orthorhombic CrNi<sub>2</sub>Se<sub>4</sub> (#74); r2SCAN meta-GGA; ρλ figure of merit along the worst transport axis: 35.3 ×10⁻¹⁶ Ω m²; transport spin polarization: 32 %
tetragonal AlZn<sub>2</sub>Mg<sub>2</sub> (#127); r2SCAN meta-GGA; ρλ figure of merit along the worst transport axis: 10.9 ×10⁻¹⁶ Ω m²
tetragonal In<sub>2</sub>Cu<sub>2</sub>La (#139); r2SCAN meta-GGA; ρλ figure of merit along the worst transport axis: 18.1 ×10⁻¹⁶ Ω m²
orthorhombic CoTiZr (#74); r2SCAN meta-GGA; ρλ figure of merit along the worst transport axis: 16.2 ×10⁻¹⁶ Ω m²
Zr3Rh4As4 (Pm); r2SCAN meta-GGA; ρλ figure of merit along the worst transport axis: 46.0 ×10⁻¹⁶ Ω m²
orthorhombic Co<sub>2</sub>Mg<sub>2</sub>Sc<sub>7</sub> (#44); r2SCAN meta-GGA; ρλ figure of merit along the worst transport axis: 49.8 ×10⁻¹⁶ Ω m²; transport spin polarization: 27 %
orthorhombic Ta<sub>3</sub>C (#59); r2SCAN meta-GGA; ρλ figure of merit along the worst transport axis: 31.3 ×10⁻¹⁶ Ω m²
monoclinic Sr<sub>8</sub>P<sub>2</sub>N<sub>3</sub> (#12); r²SCAN+rVV10; ρλ figure of merit along the worst transport axis: 421 ×10⁻¹⁶ Ω m²; transport spin polarization: -42 %
monoclinic W<sub>3</sub>Ta<sub>4</sub> (#8); r2SCAN meta-GGA; ρλ figure of merit along the worst transport axis: 12.1 ×10⁻¹⁶ Ω m²
LaIr2Ge (I41/amd); r2SCAN meta-GGA; ρλ figure of merit along the worst transport axis: 51.3 ×10⁻¹⁶ Ω m²
Ti2Cu3Ga3 (Pmmm); r2SCAN meta-GGA; ρλ figure of merit along the worst transport axis: 14.3 ×10⁻¹⁶ Ω m²
rhombohedral Pt<sub>2</sub>IrNi<sub>2</sub> (#166); r2SCAN meta-GGA; ρλ figure of merit along the worst transport axis: 17.8 ×10⁻¹⁶ Ω m²; transport spin polarization: 26 %
orthorhombic Tl<sub>3</sub>Rb<sub>3</sub>As<sub>2</sub> (#63); r²SCAN+rVV10; ρλ figure of merit along the worst transport axis: 185 ×10⁻¹⁶ Ω m²
monoclinic Ru<sub>2</sub>AgSrO<sub>8</sub> (#12); r2SCAN meta-GGA; ρλ figure of merit along the worst transport axis: 148 ×10⁻¹⁶ Ω m²; transport spin polarization: 100 %
tetragonal Al<sub>2</sub>NiMn (#123); r2SCAN meta-GGA; ρλ figure of merit along the worst transport axis: 9.87 ×10⁻¹⁶ Ω m²; transport spin polarization: 35 %
Pd5Zn4In (P4/mmm); r2SCAN meta-GGA; ρλ figure of merit along the worst transport axis: 14.6 ×10⁻¹⁶ Ω m²